Calculated properties

We ran HSE06 on a Cl–Ga defect pair (Cl_O–Ga_Al) in α-Al2O3 (space group R-3c) (charge +2, spin 1/2, about C1 symmetry, nucleus: Al with 6 O at 1.83 to 1.98 Å, 1.94 Å from the atom with the most spin) (remark: the sign means little, as η is near 1) and found that its quadrupole coupling eQVzz/h of ²⁷Al is 2.89 MHz and its field-gradient asymmetry η is 1. When the reaction Al(CH3)3* → Al(CH3)2* + CH3* on Al-terminated θ-CuAl2(001) precovered with 2.2 Me-amd per nm² (1.83 nm² cell, Me-amd: N,N'-dimethylacetamidinate) is calculated with r2SCAN+rVV10//rev-vdW-DF2 (remark: this method puts whole depositions too far uphill; the layer has a lower arrangement that the search missed), the reaction energy (each species adsorbed separately) is -0.16 eV. When a freestanding 1.12 nm (100) film of PdSi (space group Pnma) ([001] transport at 300 K, 16 atomic layers, two Si-terminated surfaces with an as-cut outer Si–Pd interlayer distance of 0.97 Å) is calculated with r2SCAN (remark: not checked against measurements), the ballistic conductance per width is 5.30 G₀/nm, the ballistic conductance per cross-sectional area is 0.367 ×10¹⁵ S/m², the ratio to the bulk's ballistic conductance per area is 0.804 and the ratio to the bulk's conductivity (at the same constant relaxation time) is 0.410. When the reaction SiCl* → Cl* + Si* on Ru/Si-terminated CsCl-type RuSi(110) precovered with 6.2 P per nm² (0.97 nm² surface supercell) is calculated with harmonic transition-state theory on RPBE//rev-vdW-DF2 (remark: the barrier may be too high, as the path starts above the reactants' lowest state; the surface itself rearranges), the log10 of the forward rate constant in s⁻¹ (200 °C) is 4.5, the log10 of the forward rate constant in s⁻¹ (300 °C) is 6.0 and the log10 of the forward rate constant in s⁻¹ (400 °C) is 7.0. When WCl5 adsorption on Si0.5Ge0.5(100), each dimer OH-terminated at Si and H-terminated at Ge, in an alternating (zigzag) arrangement along the row (molecular adsorption, coverage 0.82 nm⁻²) is calculated with RPBE-D3//r2SCAN+rVV10 (remark: not checked against measurements; the gap nearly closes, so it's sensitive to the cell and method; one random arrangement of the alloy), the adsorption energy (negative if bound) is -1.21 eV. When Mo substituting for Sc at the Σ5 (310)[001] symmetric tilt grain boundary in L12 Al3Sc (solute concentration per unit boundary area: 0.95 nm⁻²) is calculated with PBEsol + Landauer transport (remark: the same calculation in r2SCAN missed its lab check on pure metals' clean boundaries; may not be converged), the specific resistance added to the clean boundary's is 0.11 fΩ m², the specific resistance is 1.87 fΩ m², the mean electron reflection probability is 52.0 % and the Landauer conductance per area is 0.2788 ×10¹⁵ S/m². We ran LDA on polar orthorhombic (Pca21) Hf0.75Zr0.25O2 with Ga on 6.25% of the cation sites and compensating vacancies on 1.56% of the O sites (stress-free, one quasi-random Hf23Zr7Ga2O63 cell, uniform polarization reversal with oxygen crossing the cation planes, through Pbcm) (remark: the same calculation in r2SCAN+rVV10 missed its lab check; real films switch at far lower fields) and found that its intrinsic coercive field from the path's steepest slope (forward) is 17.4 MV/cm and its intrinsic coercive field from the path's steepest slope (backward) is 16.7 MV/cm. We ran PBE0-D3(BJ)//ωB97X-D3(BJ) on an intermediate of the gas-phase ligand exchange AlF3 + Al(N(CH3)2)3 → Al(N(CH3)2)F2 + Al(N(CH3)2)2F (2S+1 = 1, both reactant-side and product-side bonds present) (remark: not checked against measurements) and found that its enthalpy at 298 K relative to the separated reactants is -238.2 kJ/mol. We ran r2SCAN on an O atom (bonded to 1 In, 1 Ga and 2 Zn; 3.42 Å from the defect) at interstitial H (charge +1; as a hydroxyl; nearest metals Zn at 2.3 Å, Zn at 2.5 Å, Ga at 2.7 Å, Ga at 3.0 Å and In at 3.0 Å) in amorphous InGaZnO4 quenched at 270 K/ps (remark: not checked against measurements; a learned potential made the glass; without the cell's charged background, about 0.2 eV higher per unit of positive charge; with the core hole its sign may differ) and found that its initial-state O 1s binding-energy shift (relative to its element's mean in the defect-free film) is 0.18 eV and its initial-state O 1s binding-energy shift (relative to the same atom without the defect) is 0.15 eV. When oxidation of the Si-Si bond of Si(SiH3)3-SiH3 (Si cluster model) by peracetic acid(aq) with HF(aq) (multi-step oxidation pathway, 3 extra explicit waters, 1 mol L⁻¹ pre-associated etchant) is calculated with ωB97M-V/C-PCM//B3LYP-D4 (remark: this method missed its lab check), the Gibbs energy barrier at 25 °C (largest rise from the reactants or any minimum reached first) is 127.7 kJ/mol and the log10 of the Eyring rate per bond in s⁻¹ (25 °C, 1 mol/L of preassociated etchant) is -9.6. When a Zn–Zn defect pair (Zn_Al–Zn_Al) in wurtzite AlN (charge +1, spin 3/2, about Cs symmetry, nucleus: Al with 4 N at 1.86 to 1.89 Å, 1.89 Å from the atom with the most spin) is calculated with DD-PBE0 on HSE06 geometries (remark: the isotropic part lacks core polarization), the isotropic ²⁷Al hyperfine coupling a is -15.8 MHz and the axial ²⁷Al hyperfine coupling b (A∥ = a + 2b) is 0.51 MHz. When an In atom (bonded to 6 O; 3.89 Å from the defect) at interstitial H (charge -1; as a hydroxyl; nearest metals In at 2.6 Å, In at 2.7 Å, In at 2.7 Å, In at 3.0 Å and In at 3.1 Å) in amorphous In-Zn oxide (In:Zn = 5:1) is calculated with HSE06 on r2SCAN geometries (remark: such values missed their lab check, which had only other elements; a learned potential made the glass; it may ionize in a larger cell; metals trap two of the electrons, and in HSE06 such forms are almost never as stable as charge +1; includes a lasting rearrangement of the glass), the quadrupole coupling C_Q of ¹¹⁵In is 149 MHz.